Calculated properties

- Sc5HfCu6 (space group Cmmm, no. 65): r²SCAN nearest-neighbour Hf–Cu distance 2.74 Å, nearest-neighbour Sc–Cu distance 2.76 Å
- BiCo2F9 (space group C2, no. 5): r2SCAN+U nearest-neighbour Co–F distance 1.85 Å, nearest-neighbour Bi–F distance 2.21 Å
- Cs2CrI2Cl2 (space group Cmce): r2SCAN+U+rVV10 nearest-neighbour Cr–Cl distance 2.39 Å, nearest-neighbour Cr–I distance 2.80 Å, nearest-neighbour Cs–Cl distance 3.54 Å
- Tl3Ce3PuS8 (space group R-3m): r2SCAN+rVV10 nearest-neighbour Pu–S distance 2.77 Å, nearest-neighbour Ce–S distance 2.82 Å, nearest-neighbour Tl–S distance 3.23 Å